Calculated properties

Formula & Symmetry & Method & Result \\
\hline
trigonal sodium tetratitanate & P3̄c1 & DFT (r2SCAN) & density 3.71 g/cm³; energy above competing phases 12 meV/atom; cohesive energy 6.17 eV/atom \\
triclinic Mg₄Sc₅In₃S₁₆ & P1 & r²SCAN+rVV10 & density 3.24 g/cm³; energy above competing phases 12 meV/atom; cohesive energy 4.72 eV/atom \\
monoclinic titanium triselenide & P2₁/m & rev-vdW-DF2 & density 5.55 g/cm³; energy above competing phases 8 meV/atom; states at Fermi level 0.26 per eV per atom \\
tetragonal ordered In₂Se₂.₅S₀.₅ & I4̄m2 & r²SCAN+rVV10 & density 5.48 g/cm³; energy above competing phases 11 meV/atom; cohesive energy 3.40 eV/atom \\
Y7In3O2 & Cmmm & DFT (r2SCAN) & density 6.07 g/cm³; energy above competing phases 48 meV/atom; cohesive energy 4.88 eV/atom; states at Fermi level 0.49 per eV per atom \\
Dy(CN2)F & Cmcm & DFT (r2SCAN) & density 6.30 g/cm³; energy above competing phases 18 meV/atom \\
CsZr6Te2 & I4/mmm & r²SCAN+rVV10 & density 6.56 g/cm³; energy above competing phases 75 meV/atom; cohesive energy 5.17 eV/atom; states at Fermi level 1.03 per eV per atom \\
orthorhombic Y₂Cu₅Be₂Al₃ & Pmmn & DFT (r2SCAN) & density 5.56 g/cm³; energy above competing phases 10 meV/atom; cohesive energy 4.22 eV/atom; states at Fermi level 0.37 per eV per atom \\